Simulation summary

compound, case, method, remark, migration energy of the W–vacancy pair on Ru sites along [2-1-10] [eV], migration energy of the W–vacancy pair on Ru sites along [01-10] [eV]
W diffusion along the coincidence interface of Ru(0001) with bcc Ta(110), "matched at 6:5 surface cells, rotated by 19.5°, Ta strained by 0.2% and -1.8%", PBEsol, "the same calculation in r2SCAN missed its lab check; an idealized interface; metastable, as the host can rebuild around the defect", 2.35, 2.51